Computed values

r2SCAN+rVV10 predicts that C<sub>11</sub>H<sub>10</sub>CrO<sub>3</sub> in No. 11 has a ΔH<sub>f</sub> of -0.27 eV atom⁻¹.
r2SCAN gives Ru2Al9 in P21/c a ruthenium 4d density of states at the Fermi energy per eV per ruthenium atom of 0.45 and an aluminum 3p density of states at the Fermi energy per eV per aluminum atom of 0.29.
r2SCAN+U gives Fe<sub>9</sub>Al<sub>15</sub>O<sub>32</sub> in No. 5 a magnetization M of 0.00 Bohr magnetons per atom.
r2SCAN predicts that Ca<sub>2</sub>Cu<sub>2</sub>In in No. 15 has an interband part of Im ε(ω) at a photon energy of 0.5 eV of 82, an interband part of Im ε(ω) at a photon energy of 0.75 eV of 50, an interband part of Im ε(ω) at a photon energy of 1 eV of 31, an interband part of Im ε(ω) at a photon energy of 1.25 eV of 29, an interband part of Im ε(ω) at a photon energy of 1.5 eV of 21 and an interband part of Im ε(ω) at a photon energy of 2 eV of 11.
r2SCAN+rVV10 predicts that C<sub>15</sub>H<sub>13</sub>MnN<sub>2</sub>O<sub>4</sub> in No. 2 has a distance between the nearest hydrogen and carbon atoms of 1.08 Å, a distance between the nearest carbon and oxygen atoms of 1.16 Å, a distance between the nearest nitrogen and carbon atoms of 1.34 Å and a distance between the nearest manganese and carbon atoms of 1.77 Å.
r2SCAN gives B2 C1 Er1 Ni2 in I4/mmm, no. 139 a ΔH<sub>f</sub> of -0.58 eV atom⁻¹.
r2SCAN+rVV10 predicts that SrLa<sub>2</sub>Se<sub>3</sub> in No. 71 has a mean Bader charge on strontium atoms of 1.42 e, a mean Bader charge on lanthanum atoms of 1.58 e and a mean Bader charge on selenium atoms of -1.53 e.
r2SCAN+rVV10 predicts that CsRb<sub>2</sub>Cl<sub>3</sub> in No. 71 has a ΔE<sub>hull</sub> of 23 meV/atom, a cohesive energy per atom of 3.34 eV atom⁻¹ and a density of 3.05 g/cm3.
r2SCAN+rVV10 gives NdPuSbI2 in P3m1 a total moment (4f moments not included) of 5.68 μB per formula unit, a magnetisation excluding the 4f contribution of 0.36 T and a P(E<sub>F</sub>) in % without 4f magnetic moments of 51.
r2SCAN predicts that Sc<sub>3</sub>Rh<sub>4</sub>Al in No. 166 has a scandium 3d density of states at the Fermi energy per eV per scandium atom of 0.17, a rhodium 4d density of states at the Fermi energy per eV per rhodium atom of 0.092 and an aluminum 3p density of states at the Fermi energy per eV per aluminum atom of 0.25.
r2SCAN+U shifted to the HSE06 gap predicts that Mg<sub>2</sub>FeNbO<sub>6</sub> in No. 146 has an index of refraction at 589 nm for light polarized perpendicular to the c-axis of 2.18 and a c-axis refractive index at 589 nm of 2.10.
r2SCAN predicts that Cs<sub>2</sub>Ca(SeO<sub>3</sub>)<sub>2</sub> in No. 166 has a hole eff. mass (ab plane) of 16 mₑ and a c-axis hole effective mass of 2.1 mₑ.